a (121)-oriented CuZr6O surface in #2 (terminated by 2 Zr over Zr2CuO) was studied in r²SCAN, where its work function φ equals 3.76 eV.
The (0001) surface of TiCrC2 in P63/mmc (ending in C over Cr) was studied in r²SCAN, where its work function φ equals 6.35 eV.
a (0001)-oriented ZnZr5Sb3 surface in #193 (terminated by ZrZn (out of Zr2Zn) over Zr3Sb3) was studied in r²SCAN, where its work function φ equals 3.33 eV.
Within r²SCAN, a (110)-oriented AgMg11Sr surface in #12 (terminated by SrMg4 over Mg) is found to have a work function φ of 3.36 eV.